- AgCrO4 (Cmcm): r²SCAN relative change in magnetic moment per unit volumetric strain, (dM/M)/(dV/V) 0.53, modulus of hydrostatic compression 39.2 GPa
- TaCoNiPt (Pmmm): r²SCAN worst-axis resistivity scaling figure of merit ρ0 × λ 38.6 ×10⁻¹⁶ Ω m²
- C10H20Cl2N4Pd (P21/c): r²SCAN+rVV10 theoretical smallest direct gap 2.30 eV
- Cu(BF4)2 (C2/m): r²SCAN+rVV10 shifted to the HSE06 gap direct-transition absorption onset at α = 1 × 10⁴ cm⁻¹ 6.03 eV, theoretical absorption onset energy minus bandgap 1.40 eV, direct-transition absorption onset at α = 10 × 10⁴ cm⁻¹ 6.46 eV, 589 nm absorption coefficient due to k-conserving transitions 0.00 per μm, ideal solar cell efficiency for a 0.5 μm thick absorber with direct absorption only 0.0 %
- SnAsTe3 (P21/m): r²SCAN+rVV10 shortest As–Te distance 2.69 Å, shortest Sn–Te distance 2.94 Å
- Y2Pd3Al (P6_3/mmc): r²SCAN shortest Pd–Al distance 2.63 Å, shortest Y–Pd distance 3.01 Å
- FrNH2 (P21/m): r²SCAN r2SCAN band gap without spin-orbit coupling 1.94 eV
- Mn2WGa (Fm-3m): r²SCAN real permittivity ε′ at 633 nm 11, imaginary permittivity ε″ at 633 nm 19